Simulation summary

When adsorbed O$_{2}$ on bare Ni(100) (adsorbed as the whole molecule, 1.04 per square nanometre) is calculated with rev-vdW-DF2 (remark: at best metastable, as a reacted form is lower in r2SCAN+rVV10), the d$_{min}$(O_ads-Ni_surf) is 2.05 Å.